formula  symmetry  system  method  remark  result
alpha-quartz silica  -  (N$_\text{O}$–Na$_\text{i}$) defect complex  HSE06  the host may rearrange around N_O–Na_i(-2); some electrons of N_O–Na_i(-2) may be the host's own; shallow levels aren't counted  lowest stable charge -2 e
La4AsS3  I4/mmm  (101) surface, ending in half a plane of LaS over LaS and LaAs  r2SCAN+rVV10  -  work function 2.09 eV
VHfS$_4$  C2/m, monoclinic  -  r2SCAN+rVV10  -  net moment 0.17 μB per atom
SnHfS$_3$  Pnma, orthorhombic  point defect Sn$_\text{S}$, 4c (0.17, 0.25, 0.49)  r2SCAN+rVV10 with HSE06 band edges  further charges may be stable  transition level above valence band (+1/-1) 1.04 eV; transition level below conduction band (+1/-1) 0.63 eV; transition level above valence band (-1/-2) 1.29 eV; transition level below conduction band (-1/-2) 0.38 eV
LiSeF$_5$  Cc, monoclinic  point defect O$_\text{F}$, Wyckoff site 4a, x = 0.33, y = 0.48, z = 0.3  DD-RSH-CAM  further charges may be stable  transition level above valence band (+1/-1) 4.35 eV; transition level below conduction band (+1/-1) 6.39 eV
MoErO$_4$F  P2$_1$/c, monoclinic  point defect Mo$_\text{Er}$  HSE06  4f levels left out  transition level above valence band (0/-1) 4.67 eV; transition level below conduction band (0/-1) 0.57 eV
Ta$_4$CN$_3$  Pm$\bar{3}$m, cubic  (2 2 1) slab, outermost layer Ta$_2$CN, subsurface Ta$_2$N$_2$  r²SCAN  -  work function 4.59 eV
zincblende cadmium telluride  -  point defect Ru$_\text{Cd}$  HSE06  -  zero phonon line (electron capture at charge +1) 0.99 eV; relaxation energy (electron capture at charge +1) 0.29 eV; mean phonon energy (electron capture at charge +1) 15 meV; lower bound on the Huang Rhys factor (electron capture at charge +1) 19.0; classical barrier to nonradiative capture (electron capture at charge +1) 0.44 eV; emission peak if radiative (electron capture at charge +1) 0.71 eV
VPS$_4$  P$\bar{1}$, triclinic  -  r2SCAN+rVV10  -  calculated band gap 1.26 eV
TiCa$_2$O$_4$  Pnma, orthorhombic  -  r2SCAN with HSE06 band edges  only lower bounds  p type limit above valence band 1.06 eV; n type limit below conduction band -0.03 eV
Sn$_2$MgAgTe$_4$  P2/m, monoclinic  (1 0 $\bar{1}$) slab, outermost layer Te, subsurface AgSn and, on the other side, outermost layer MgSnTe$_2$, subsurface Te  r2SCAN+rVV10  -  mean surface energy 0.40 J/m²; mean tensile surface stress averaged over directions 0.8 N/m
MgCu$_2$SiSeS$_3$  Cm, monoclinic  point defect N$_\text{Se}$, optimal growth conditions for forming the defect  r2SCAN with HSE06 band edges  further charges may be stable  formation energy with Fermi level in mid gap 1.88 eV
As$_2$O$_5$ (arsenic pentoxide)  P2$_1$2$_1$2$_1$, orthorhombic  point defect W$_\text{As}$, Wyckoff site 4a, x = 0.12, y = 0.65, z = 0.9  HSE06  further charges may be stable  transition level above valence band (+1/0) 3.08 eV; transition level below conduction band (+1/0) 0.69 eV
gamma-BiB3O6  P21/c  Sn on Bi's site  r2SCAN with HSE06 band edges  -  zero phonon line (electron capture at charge 0) 2.78 eV; relaxation energy (electron capture at charge 0) 1.17 eV; mean phonon energy (electron capture at charge 0) 73 meV; lower bound on the Huang Rhys factor (electron capture at charge 0) 15.9; classical barrier to nonradiative capture (electron capture at charge 0) 0.56 eV; emission peak if radiative (electron capture at charge 0) 1.61 eV
BaZn2V2O8  P-3  (0001) surface, ending in O over Zn  r²SCAN  -  outer atoms move out from slab middle (O) 0.00 Å
Si3N4  P63/m  Br migration by the interstitial mechanism, β-phase, charge +1  r²SCAN  -  migration barrier (along [0 0 1]) 0.29 eV
NbKS$_2$  P6$_3$/mmc, hexagonal  point defect V$_\text{S}$, optimal growth conditions for forming the defect  r2SCAN with HSE06 band edges  -  formation energy with Fermi level at valence band top (charge 0) 1.92 eV; formation energy with Fermi level at valence band top (charge -1) 2.93 eV; formation energy with Fermi level at valence band top (charge -2) 4.51 eV
LaCO  C2/m, monoclinic  (1 1 $\bar{1}$) slab, outermost layer O, subsurface C, from the bulk band edges  HSE06  -  ionization potential 6.31 eV
monoclinic hafnium oxide  P2$_1$/c, monoclinic  (Nb$_\text{Hf}$–V$_\text{Hf}$) defect complex  PBE0  the host may rearrange around Nb_Hf–v_Hf(+1); Nb_Hf–v_Hf can rearrange into a lower defect  transition level above valence band (+1/-3) 2.18 eV
TiO$_2$ (titanium dioxide)  I4$_1$/amd, tetragonal  interstitial tantalum (Ta$_\text{i}$) diffusion, anatase, q = +5  HSE06  In r2SCAN a form with the displaced host atom further from the guest, or the host further rearranged, lies up to 0.3 eV below the lowest compact form  migration barrier (in all three dimensions) 2.34 eV
Sn$_2$Pt$_2$Ba  P2$_1$/m, monoclinic  (0 0 1) slab, outermost layer a half layer of Ba, subsurface Pt and, on the other side, outermost layer a half layer of Ba, subsurface Sn  r²SCAN  -  mean surface energy 0.84 J/m²; mean tensile surface stress averaged over directions 0.2 N/m
Cs3HgBr5  Pnma  (001) surface, ending in Br over Cs, from the bulk band edges  HSE06  -  ionization potential 6.63 eV
Sr2NBr  R-3m  (10-14) surface, ending in Sr over NBr, from the bulk band edges  r²SCAN  -  ionization potential 3.24 eV
tetragonal LaOF  P4/nmm  neutral F vacancy, F-rich  r²SCAN  -  unrelaxed formation energy 6.71 eV; change of net moment 1 μB